{"compound": "a-In–Ga–Zn–O with cation ratio In:Ga:Zn = 5:1:6", "system": "In atom (with a share of the trapped electrons; neighbours O at 2.10, 2.13, 2.22 and 2.27 Å; nearest metal Zn at 2.84 Å; 2.43 Å from the defect) at an O vacancy holding one H (charge -1; as H on metal; the missing O was bonded to 1 In and 2 Zn; nearest metals Zn at 1.9 Å, Zn at 2.0 Å, In at 2.4 Å, In at 2.7 Å and Zn at 2.8 Å)", "method": "r2SCAN ΔSCF", "remark": "not checked against measurements; a learned potential made the glass; metals trap two of the electrons, and in HSE06 such forms are almost never as stable as charge +1; without the cell's charged background, about 0.2 eV higher per unit of positive charge", "core-electron binding energy shift ΔCEBE of In 3d from the In mean in the defect-free film [eV]": -0.08}
{"compound": "amorphous In-Zn-O with In:Zn = 5:1", "system": "In atom (neighbours O at 2.11, 2.14, 2.15, 2.23, 2.30 and 2.40 Å; nearest metal In at 3.21 Å), undefected host, quenched structure no. 5", "method": "r2SCAN ΔSCF", "remark": "not checked against measurements; a learned potential made the glass", "core-electron binding energy shift ΔCEBE of In 3d from the In mean in the defect-free film [eV]": -0.04}
{"compound": "amorphous In-Ga-O with In:Ga = 3:1", "system": "In atom (neighbours O at 2.07, 2.19, 2.21, 2.24 and 2.31 Å; H at 1.80 Å; nearest metal Ga at 3.07 Å; 1.8 Å from the defect) at interstitial H (charge -1; as H on metal; nearest metals In at 1.8 Å, In at 1.9 Å, In at 2.9 Å, In at 3.2 Å and In at 3.3 Å)", "method": "r2SCAN ΔSCF", "remark": "not checked against measurements; a learned potential made the glass; usually not the lowest form at this charge; without the cell's charged background, about 0.2 eV higher per unit of positive charge", "core-electron binding energy shift ΔCEBE of In 3d from the In mean in the defect-free film [eV]": -0.41}
{"compound": "amorphous In-Ga-O with In:Ga = 2:1", "system": "In atom (with a share of the trapped electrons; neighbours O at 2.09, 2.11, 2.14 and 2.45 Å; nearest metal In at 2.81 Å; 3.11 Å from the defect) at interstitial H (charge -1; as a hydroxyl; nearest metals Ga at 2.4 Å, In at 2.6 Å, Ga at 2.8 Å, In at 3.0 Å and In at 3.1 Å)", "method": "r2SCAN ΔSCF", "remark": "not checked against measurements; a learned potential made the glass; metals trap two of the electrons, and in HSE06 such forms are almost never as stable as charge +1; without the cell's charged background, about 0.2 eV higher per unit of positive charge", "core-electron binding energy shift ΔCEBE of In 3d from the In mean in the defect-free film [eV]": -0.31}
{"compound": "a-In–Ga–Zn–O with cation ratio In:Ga:Zn = 5:1:3", "system": "In atom (with a share of the trapped electrons; neighbours O at 2.16, 2.20, 2.28 and 2.30 Å; nearest metal Zn at 2.80 Å; 1.94 Å from the defect) at an O vacancy (charge 0; the missing O was bonded to 2 In and 2 Zn; nearest metals Zn at 1.5 Å, In at 1.9 Å, In at 2.0 Å, Zn at 2.9 Å and Zn at 3.5 Å)", "method": "LAK ΔSCF on r2SCAN geometries", "remark": "not checked against measurements; a learned potential made the glass; the structure isn't a minimum in HSE06", "core-electron binding energy shift ΔCEBE of In 3d from the In mean in the defect-free film [eV]": -0.12}
{"compound": "amorphous In2O3", "system": "In atom (with a share of the trapped electrons; neighbours O at 2.10, 2.20, 2.27 and 2.29 Å; nearest metal In at 2.83 Å; 3.26 Å from the defect) at interstitial H (charge -1; as a hydroxyl; nearest metals In at 2.6 Å, In at 2.7 Å, In at 2.9 Å, In at 3.2 Å and In at 3.2 Å)", "method": "LAK ΔSCF on r2SCAN geometries", "remark": "not checked against measurements; a learned potential made the glass; metals trap two of the electrons, and in HSE06 such forms are almost never as stable as charge +1; includes a lasting rearrangement of the glass; without the cell's charged background, about 0.2 eV higher per unit of positive charge", "core-electron binding energy shift ΔCEBE of In 3d from the In mean in the defect-free film [eV]": -0.23}
{"compound": "a-In–Ga–Zn–O with cation ratio In:Ga:Zn = 2:1:2", "system": "In atom (neighbours O at 2.04, 2.07, 2.12, 2.28 and 2.45 Å; nearest metal In at 3.19 Å; 2.77 Å from the defect) at interstitial H (charge +1; as a hydroxyl; nearest metals Zn at 2.5 Å, Zn at 2.6 Å, In at 2.8 Å, In at 2.8 Å and In at 3.2 Å)", "method": "r2SCAN ΔSCF", "remark": "not checked against measurements; a learned potential made the glass; includes a lasting rearrangement of the glass; without the cell's charged background, about 0.2 eV higher per unit of positive charge", "core-electron binding energy shift ΔCEBE of In 3d from the In mean in the defect-free film [eV]": 0.65}
{"compound": "zinc-blende InP", "space_group": "F-43m", "system": "C on P's site next to C on P's site, charge +2, atom: In with 1 C at 2.32 Å, 2 P at 2.62 Å and 1 In at 3.05 Å, 1.9 Å from the defect", "method": "PBEsol ΔSCF on r2SCAN geometries", "remark": "such values missed their lab check, which had only other elements; one k-point can split like atoms by about 0.3 eV", "In 3d binding energy shift with respect to the pristine bulk [eV]": 0.50}
{"compound": "a-In–Ga–Zn–O with cation ratio In:Ga:Zn = 2:3:1", "system": "In atom (with a share of the trapped electrons; neighbours O at 2.10, 2.10 and 2.10 Å; nearest metal In at 2.83 Å; 2.84 Å from the defect) at interstitial H (charge -1; as a hydroxyl; nearest metals In at 2.6 Å, Ga at 2.6 Å, In at 2.7 Å, Ga at 2.8 Å and In at 2.8 Å)", "method": "LAK ΔSCF on r2SCAN geometries", "remark": "not checked against measurements; a learned potential made the glass; metals trap two of the electrons, and in HSE06 such forms are almost never as stable as charge +1; includes a lasting rearrangement of the glass; without the cell's charged background, about 0.2 eV higher per unit of positive charge", "core-electron binding energy shift ΔCEBE of In 3d from the In mean in the defect-free film [eV]": -0.46}
{"compound": "a-In–Ga–Zn–O with cation ratio In:Ga:Zn = 3:1:1", "system": "In atom (with a share of the trapped electrons; neighbours O at 2.14, 2.15, 2.23 and 2.41 Å; nearest metal In at 2.85 Å; 4.0 Å from the defect) at interstitial H (charge -1; as a hydroxyl; nearest metals Zn at 2.3 Å, In at 2.5 Å, Zn at 2.5 Å, In at 2.7 Å and In at 3.0 Å)", "method": "LAK ΔSCF on r2SCAN geometries", "remark": "not checked against measurements; a learned potential made the glass; metals trap two of the electrons, and in HSE06 such forms are almost never as stable as charge +1; without the cell's charged background, about 0.2 eV higher per unit of positive charge", "core-electron binding energy shift ΔCEBE of In 3d from the In mean in the defect-free film [eV]": -0.51}